DFT results

a-Ta$_2$O$_5$ with a surface OH coverage of 4.7 per nm², bis(cyclopentadienyl)dimethylhafnium adsorbed, 1.27 nm² cell, gas at 10 Pa
functional: transition-state theory on optB88-vdW//r²SCAN+rVV10
remark: not checked against measurements; one patch of a glass that a learned potential made; the slab has a lower form
log10 of the equilibrium fractional coverage by the intact molecule at 250 °C, ignoring reactions: -1.6